Simulation summary

At the HSE06@PBE level, a neutral S interstitial (S$_{\mathrm{i}}$) in SnGe$_3$S$_2$Se$_2$ [No. 6] (32 atoms/cell) shows a computed width of the largest electronic gap close to E$_F$ of 1.387 eV and a computed electronic gap between occupied and empty levels of 1.387 eV.

At the HSE06 level, Sc$_2$InN$_3$ [No. 164] shows a computed lowest direct band-gap energy E$_{dir}$ of 3.362 eV.